Computed values

- 4H-silicon carbide (P63mc), Zn atom occupying a Si lattice site (ZnSi), h configuration on the Si sublattice, M(q = +1) = 3 μ_B, M(q = 0) = 2 μ_B: r²SCAN (remark: the spin is unsure; one charge would lose its carrier to a band; this method missed its lab check) ε(1+/0) − Ev -0.02 eV, Ec − ε(1+/0) 2.62 eV
- MgO (Fm-3m), Ga on Mg's site next to Li on Mg's site, in its lowest form at each charge: HSEsol (remark: one charge would lose its carrier to a band; not checked against measurements) ε(1+/0) − Ev -0.02 eV, pressure coefficient of the (+1/0) transition level relative to the valence band maximum -8 meV/GPa, pressure coefficient of the (+1/0) transition level relative to the conduction band, as depth below the CBM 71 meV/GPa
- cubic lanthanum oxide (Ia-3), Cl interstitial (Cl_i): G₀W₀@r2SCAN + r2SCAN relaxation energies (remark: a lower state may be missing; r2SCAN misplaces the host's 4f levels; the host's gap may be too narrow; the guest may have taken a host atom's site; not converged with the cell's size; not checked against measurements) ε(1+/1−) − Ev 1.26 eV
- C-type scandium oxide, Ti interstitial (Ti_i): r2SCAN with HSE06 band edges (remark: a lower state may be missing; less sure for a partly filled d or f shell; the host's gap may be too narrow) ε(2+/1+) − Ev 4.06 eV, Ec − ε(2+/1+) 1.63 eV, ε(1+/0) − Ev 4.59 eV, Ec − ε(1+/0) 1.10 eV, ε(0/1−) − Ev 5.14 eV, Ec − ε(0/1−) 0.55 eV
- monoclinic ZrO2 (P21/c), C on O's site next to Cl on O's site, in its lowest form at each charge: DD-r2SCAN (remark: not checked against measurements) ε(1−/2−) − Ev 5.52 eV, pressure coefficient of the (-1/-2) transition level relative to the valence band maximum -80 meV/GPa, pressure coefficient of the (-1/-2) transition level relative to the conduction band, as depth below the CBM 81 meV/GPa
- cubic calcium fluoride, Cr interstitial (Cr_i): DD-RSH-CAM (remark: a lower state may be missing; less sure for a partly filled d or f shell; the carriers may be the host's own; a charge may not be stable; the host's gap may be too wide; this method missed its lab check) ε(4+/3+) − Ev 1.28 eV, Ec − ε(4+/3+) 12.06 eV
- bixbyite dysprosium oxide, N atom occupying an O lattice site (NO): r2SCAN with HSE06 band edges (remark: an unsure finite-size correction; the host's gap may be too narrow; this method missed its lab check; 4f levels left out) ε(4+/2+) − Ev 1.15 eV, Ec − ε(4+/2+) 4.30 eV
- sinoite (disilicon dinitride oxide), Sb atom occupying a Si lattice site (SbSi), net spin moment: 0 μB for charge +1, 1 μB for charge 0: HISS (remark: this method missed its lab check) ε(1+/0) − Ev 3.83 eV, Ec − ε(1+/0) 3.60 eV
- freestanding monolayer h-BN with Co substituted at the B site: r2SCAN+rVV10+SOC (remark: such values missed their lab check) ε(1+/0) − Ev -0.41 eV, Fermi-level position of the +1/0 charge-state transition, with the vacuum level as zero -6.45 eV, ε(0/1−) − Ev 3.22 eV, Fermi-level position of the 0/-1 charge-state transition, with the vacuum level as zero -2.83 eV
- sapphire (alumina), Cu interstitial (Cu_i), net spin moment: 2 μB for charge +3, 1 μB for charge +2: DD-r2SCAN ε(3+/2+) − Ev 1.69 eV, Ec − ε(3+/2+) 8.46 eV
- monoclinic arsenic triselenide, W atom occupying an As lattice site (WAs), occupying 4e with 3 Se neighbours at an average 2.43 Å: HSE (remark: a lower state may be missing; spin-orbit coupling matters here, and is left out; less sure for a partly filled d or f shell; a charge may not be stable) ε(2+/1+) − Ev 0.59 eV, Ec − ε(2+/1+) 1.45 eV, ε(1+/0) − Ev 0.72 eV, Ec − ε(1+/0) 1.32 eV
- Cl on S's site beside Cl on S's site across the layer in free-standing monolayer 2H-WS2: HSE (remark: such values missed their lab check) ε(0/1−) − Ev 2.08 eV, Ec − ε(0/1−) 0.28 eV, Fermi-level position of the 0/-1 charge-state transition, with the vacuum level as zero -4.04 eV
- beta-Ga2O3 (C2/m), Be on Ga's site next to Fe on Ga's site, in its lowest form at each charge: DD-r2SCAN (remark: not checked against measurements) ε(1+/0) − Ev 1.09 eV, pressure coefficient of the (+1/0) transition level relative to the valence band maximum 18 meV/GPa, pressure coefficient of the (+1/0) transition level relative to the conduction band, as depth below the CBM 27 meV/GPa
- ordered Mg0.5Zn0.5Se (P-4m2), W interstitial (W_i), alloy with an ordered atomic arrangement: G₀W₀@r2SCAN + r2SCAN+rVV10 relaxation energies (remark: a lower state may be missing; spin-orbit coupling matters here, and is left out; less sure for a partly filled d or f shell; a charge may not be stable; the host's gap may be too narrow; not converged with the cell's size; not checked against measurements) ε(1+/0) − Ev 2.99 eV
- α-quartz silica, Zr atom occupying a Si lattice site complexed with the F interstitial (Zr_Si–F_i), global-minimum configuration found for each charge state: HSE (remark: not checked against measurements) ε(0/1−) − Ev 1.80 eV, pressure coefficient of the (0/-1) transition level relative to the valence band maximum 141 meV/GPa, pressure coefficient of the (0/-1) transition level relative to the conduction band, as depth below the CBM -36 meV/GPa
- substitutional Ta on the Mo site with an adjacent H adatom in freestanding single-layer 2H-MoS2: dielectric-dependent range-separated hybrid r2SCAN (remark: the same atoms are lower as another defect; a charge is only barely stable; such values missed their lab check) ε(1+/0) − Ev 0.10 eV, Ec − ε(1+/0) 2.65 eV, Fermi-level position of the +1/0 charge-state transition, with the vacuum level as zero -6.56 eV
- zinc-blende InSb (F-43m), interstitial Au: r2SCAN+rVV10 with HSE06 band edges + a hydrogenic model with r2SCAN's band mass (remark: an unsure finite-size correction; a lower state may be missing; spin-orbit coupling matters here, and is left out; less sure for a partly filled d or f shell; this method missed its lab check) ε(1+/0) − Ev 0.36 eV, Ec − ε(1+/0) 0.00 eV
- C-type yttrium oxide, Ti atom occupying an Y lattice site (TiY), global-minimum configuration found for each charge state: HSE (remark: not checked against measurements) ε(1+/0) − Ev 3.68 eV, pressure coefficient of the (+1/0) transition level relative to the valence band maximum 29 meV/GPa, pressure coefficient of the (+1/0) transition level relative to the conduction band, as depth below the CBM 0 meV/GPa
- 2H-tungsten diselenide (P63/mmc), P atom occupying a Se lattice site (PSe), net spin moment: 1 μB for charge 0, 0 μB for charge -1: HISS (remark: this method missed its lab check) ε(0/1−) − Ev 0.10 eV, Ec − ε(0/1−) 1.44 eV
- zinc oxide (ZnO), Cu atom occupying a Zn lattice site complexed with an In atom occupying a Zn lattice site (CuZn–InZn), global-minimum configuration found for each charge state: DD-r2SCAN (remark: its two charges lie on unlike sites or axes; not checked against measurements) ε(1+/0) − Ev 2.96 eV, pressure coefficient of the (+1/0) transition level relative to the valence band maximum -2 meV/GPa, pressure coefficient of the (+1/0) transition level relative to the conduction band, as depth below the CBM 17 meV/GPa
- added Ti atom in a-SiCN:H (H content 39 at.%), mean of per-cell minimum-energy sites: HSE06 on r2SCAN geometries (remark: not checked against measurements; the glass is a bond-switching model; this method may prefer other sites) ε(3+/2+) − Ev 0.17 eV, ε(2+/1+) − Ev 1.05 eV
- ordered Ga0.25Al0.75P (P-43m), Ir atom occupying an Al lattice site (IrAl), alloy with an ordered atomic arrangement: HSE (remark: spin-orbit coupling matters here, and is left out; less sure for a partly filled d or f shell; a charge may not be stable) ε(1−/2−) − Ev 2.26 eV, Ec − ε(1−/2−) 0.05 eV
- ordered Hf0.5Zr0.5O2 (Cmmm), Pd atom occupying a Hf lattice site (PdHf): r2SCAN with HSE06 band edges (remark: less sure for a partly filled d or f shell; a charge may not be stable; the host's gap may be too narrow) ε(0/1−) − Ev 2.37 eV, Ec − ε(0/1−) 2.93 eV, ε(1−/2−) − Ev 2.57 eV, Ec − ε(1−/2−) 2.73 eV
- extra Ta atom in fluorosilicate glass (SiOF) with 7% F, mean of per-cell minimum-energy sites: r2SCAN+rVV10 on r2SCAN geometries (remark: not checked against measurements; the glass is a bond-switching model) ε(3+/2+) − Ev 1.40 eV, ε(2+/1+) − Ev 1.77 eV, ε(1+/0) − Ev 3.16 eV